Simulation summary

the gas-phase reaction Al(CH3)2Cl → Al(CH3)Cl + CH3 by a collision-limit estimate on PBE0-D3(BJ) with Lindemann falloff (remark: not checked against measurements) => log10 of the upper-bound first-order rate constant (s⁻¹) at 300 °C under 100 Pa of N2 -12.6
ZrPdGe (Pnma), r2SCAN structure, axes b < a < c by HSE06 + Boltzmann transport with a constant mean free path (remark: not checked against measurements; its Fermi surface is small, so slight doping could change this greatly) => transverse ordinary magnetoresistance Δρ/ρ_0 (three-axis mean, B × mean free path = 100 T·nm) 6.5 %, transverse ordinary magnetoresistance Δρ/ρ_0 (three-axis mean, B × mean free path = 1000 T·nm) 210 %, longitudinal orbital magnetoresistance Δρ/ρ at Bℓ = 100 T nm, averaged over three axes 1.0 %, longitudinal orbital magnetoresistance Δρ/ρ at Bℓ = 1000 T nm, averaged over three axes 16 %
ordered Ge0.25Si0.75 (P-4m2), interstitial Ta atom, an ordered alloy by r²SCAN with HSE06 band edges (remark: a lower state may be missing; this method missed its lab check on levels) => ZPL position for hole capture by a center of charge 0 0.51 eV, reorganization energy for hole capture by the q = 0 defect 0.09 eV, PL FWHM (300 K, hole capture, initial charge 0) 0.16 eV
dissociative electron capture by gaseous SnH2(NH3) to form atomic hydrogen and SnH(NH3)⁻ (a loose cluster of fragments) by r²SCAN-D4//ωB97X-D3(BJ) (remark: not checked against measurements) => thermodynamic threshold energy at 0 K 1.88 eV